Computed values

Calculations on gaseous SnBrI3 (name: bromotriiodotin) with ωB97M-V//ωB97X-D3(BJ) yield an I(5p) character of the hole left by vertical ionisation of 99 % and a root-mean-square orbital radius r_rms of the electron removed by vertical ionization of 2.2 angstrom.
With ωB97M-V//ωB97X-D3(BJ), we obtain for gaseous CrO2I2 (name: diiododioxochromium) (remark: spin-contaminated) an I(5p) character of the hole left by vertical ionisation of 97 % and a root-mean-square orbital radius r_rms of the electron removed by vertical ionization of 2.5 angstrom.
Calculations on gaseous BiI3 (name: bismuth triiodide) with ωB97M-V//ωB97X-D3(BJ) yield an I(5p) character of the hole left by vertical ionisation of 78 %, a Bi(6p) character of the hole left by vertical ionisation of 13 %, a Bi(6s) character of the hole left by vertical ionisation of 8 % and a root-mean-square orbital radius r_rms of the electron removed by vertical ionization of 2.7 angstrom.
With ωB97M-V//ωB97X-D3(BJ), we obtain for gaseous CoI3 (name: cobalt triiodide) an I(5p) character of the hole left by vertical ionisation of 100 % and a root-mean-square orbital radius r_rms of the electron removed by vertical ionization of 2.8 angstrom.